DFT results

WZ indium monophosphide, -2.4% (10-10) biaxial strain, out-of-plane dimension fixed by HSE06 => mean distance to the nearest neighbour 2.511 Å, shortest distance from P to its first shell of neighbours 2.511 Å, longest distance from P to its first shell of neighbours 2.520 Å
cubic barium aluminum niobate (#225) by DD-r2SCANH => calculated smallest direct gap 5.208 eV
monoclinic Ta₂GaCl₆ (#12), -1% (001) biaxial strain by LDA => density of states within about 0.2 eV of the Fermi level 0.184 states/eV per atom
tetragonal Ba₄Bi₂Se (#139) by mBEEF => electron effective mass 0.13 electron masses